Crystal & Space group & System & Theory & Remark & Result \\
\hline
4H-SiC & P63mc & B on Si's site next to Cl on C's site, 4H polytype, charge -1, spin 1/2, on the hexagonal site of C and the quasi-cubic site of Si, about C1 symmetry, nucleus: Si with 3 C at 1.83 to 1.84 Å and 1 Cl at 2.44 Å, with the most spin & r2SCAN on HSE06 geometries & the isotropic part lacks core polarization & isotropic hyperfine interaction with the ²⁹Si nucleus -124 MHz; axial component b of the ²⁹Si hyperfine tensor (A∥ = a + 2b) -40.5 MHz \\
aqueous H$_{2}$O$_{2}$ oxidation of Si–H in SiH$_{2}$(SiH$_{3}$)-H with F⁻ present, a cluster model of Si & - & 3 additional explicit water molecules, 1 M preassociated etchant, stepwise oxidation & r2SCAN-D4/SMD//B3LYP-D4 & this method missed its lab check; the change with temperature is unreliable & log10(k$_{Eyring}$/s⁻¹) per bond at 80 °C with 1 mol/L pre-associated etchant -0.2 \\
ZnF$_{2}$(110) with a single ZnF$_{2}$ unit added & - & reaction Zn* + 2 F* + 2 PMe3(g) → ZnF2(PMe3)2(g) at the added Zn atom (originally bonded to 5 F), in-plane supercell area: 1.65 nm2 & ωB97M-V//r2SCAN+rVV10 & not checked against measurements & overall reaction energy per removed atom 0.57 eV \\
P & Cmce & (001) cleavage, black-phosphorus type, axes a < c < b, cleaved between planes 0.76 Å apart & r2SCAN+rVV10 & - & broken-bond density 5.7 per nm²; P-wave modulus perpendicular to the plane 60 GPa \\
AlN & - & aluminum-site yttrium neighboring an aluminum vacancy defect, charge 0, spin 3/2, about Cs symmetry, nucleus: Al with 4 N at 1.87 to 1.89 Å, 1.87 Å from the atom with the most spin, mean of 2 alike & HSE & the isotropic part lacks core polarization & principal ²⁷Al hyperfine coupling of smallest magnitude -8.66 MHz; ²⁷Al principal hyperfine constant A$_{ii}$ (middle in magnitude) -9.70 MHz; ²⁷Al principal hyperfine constant A$_{ii}$ (largest in magnitude) -9.92 MHz \\
Cu substituting for Co at the coincidence interface of Si-terminated CoSi2(111) with bcc Ta(110) & - & 1.22 nm² of interface per solute atom, supercell with 5:8 surface cells, rotation angle 24.7°, in-plane strains in Ta of 0.5% and -1.5% & GGA-PBEsol & not checked against measurements; an idealized interface, with no sites tried inside the Ta & energy of the solute at its most stable segregation site minus that on a substitutional site in bulk CoSi$_{2}$ -0.03 eV \\
H-Si(110) surface with each top Si atom singly terminated & - & etch step (*Si)(*SiH)2Si• + Cl2(g) → (*Si)(*SiH)2SiCl + Cl(g) (the dangling bond taking Cl from Cl2), lateral cell size: 1.25 nm² & RPBE//r2SCAN+rVV10 & not checked against measurements; other bonds change too & desorption energy E$_{des}$ of the volatile product 1.47 eV \\
first transition state in the aqueous cleavage of the Si-O bond of Si(OSiH3)2(O⁻)-OSiH3 (a cluster model of SiO2 in an alkali) by HF2⁻ & - & 3 further explicit waters, etchant at 1 mol/L, associative path; at this point: Si-F forms & ωB97M-V/SMD//B3LYP-D4 & continuum solvation is poor at so high a charge & Wiberg bond order (WBO) of the silicon–oxygen bond to the leaving group 0.71; IAO atomic charge at the Si centre 1.89 e; IAO partial charge of the leaving oxygen atom -1.01 e; WBI of the forming Si–F bond 0.22 \\